Simulation summary

When a 2D sheet of ReMoS4 is calculated with r²SCAN, the density of states within about 0.4 eV of the Fermi level is 0.391 states/eV per atom.
When the point defect P_N[0] in orthorhombic AlGaNP in Pmm2, #25 (32-atom supercell) is calculated with PBEsol (remark: doubtful), the density of states within about 0.4 eV of the Fermi level is 0.035 states/eV per atom.
When a neutral Zn vacancy in Mn2ZnTe3 in P-3m1 (24-atom cell) is calculated with PBE, the density of states within about 0.4 eV of the Fermi level is 0.525 states/eV per atom, the spin polarisation near the Fermi level is 0.88 %, the net spin moment of the cell is 33.58 μB and the largest spin moment on one atom is 3.982 μB.
When N substituting for C in Zr3C2 in R-3c (25% N) is calculated with PBEsol, the density of states within about 0.4 eV of the Fermi level is 0.622 states/eV per atom.
We ran PBEsol on CuNi3 in Pm-3m and found that its density of states within about 0.4 eV of the Fermi level is 1.306 states/eV per atom, its spin polarisation near the Fermi level is -48.99 %, its shear modulus (Hill average) is 92.90 GPa, its Young's modulus (Hill average) is 243.5 GPa, its largest spin moment on one atom is 0.506 μB and its energy of mixing from Ni and Cu in the Fm-3m structure is 36.86 meV/atom.
We ran PBEsol on Ba2TiNbO6 in P4/mmm and found that its density of states within about 0.4 eV of the Fermi level is 0.213 states/eV per atom.
When PbSi3 in R3m is calculated with SCAN, the density of states within about 0.4 eV of the Fermi level is 0.100 states/eV per atom.
We ran PBEsol on the point defect Bi_Se (site 2 of 5) in trigonal PtSSe in P3m1, #156 (with 20% bismuth) and found that its density of states within about 0.4 eV of the Fermi level is 0.266 states/eV per atom.
We ran r2SCAN+rVV10 on the point defect As_Ge in cubic Sn5Ge3 in P-43m, #215 (1 of 12 replaced) and found that its density of states within about 0.4 eV of the Fermi level is 0.119 states/eV per atom.
When ScZrRu3Ni3 in P-4m2 is calculated with PBEsol, the density of states within about 0.4 eV of the Fermi level is 1.042 states/eV per atom.
When orthorhombic Ti3NbSi4 in Pmmm, #47 is calculated with LDA, the density of states within about 0.4 eV of the Fermi level is 0.586 states/eV per atom.
When the point defect C_B[0] in orthorhombic BC2As in Pmm2, #25 (32-atom supercell at +1% (100) epitaxial strain) is calculated with PBEsol, the density of states within about 0.4 eV of the Fermi level is 0.080 states/eV per atom.